Calculated properties

According to HSE06, with r2SCAN's spin-orbit correction, orthorhombic ordered Hg0.5Zn0.5S (No. 33) (light: 638, lifetime: 1, gap: HSE06, bands: semilocal) has a calculated band gap in the cell of 1.75 eV.
According to HSE06, with r2SCAN's spin-orbit correction, monoclinic In3Te4Br (No. 5) (light: sun, lifetime: 1, gap: HSE06, bands: semilocal) has a calculated band gap in the cell of 1.40 eV.
According to HSE06, with r2SCAN's spin-orbit correction, LiCu5Al6Te12 (P2221) has a calculated band gap in the cell of 2.18 eV.
According to HSE06, with r2SCAN's spin-orbit correction, orthorhombic In12P10S3 (No. 36) has a calculated band gap in the cell of 1.64 eV.
According to HSE06, with r2SCAN's spin-orbit correction, orthorhombic CuCsS (No. 63) (light: 450, lifetime: 1, gap: HSE06, bands: semilocal) has a calculated band gap in the cell of 2.62 eV.
At the HSE06, with r2SCAN's spin-orbit correction level, tetragonal PbSr4Te5 (No. 87) (light: 638, lifetime: 1, gap: HSE06, bands: semilocal) shows a calculated band gap in the cell of 1.79 eV.
At the HSE06, with r2SCAN's spin-orbit correction level, tetragonal Al4Cu3LiTe8 (No. 81) (light: 520, lifetime: 1, gap: HSE06, bands: semilocal) shows a calculated band gap in the cell of 2.21 eV.
According to HSE06, with r2SCAN's spin-orbit correction, orthorhombic InCd2LiTe4 (No. 31) (light: lamp, lifetime: 1, gap: HSE06, bands: semilocal) has a calculated band gap in the cell of 1.71 eV.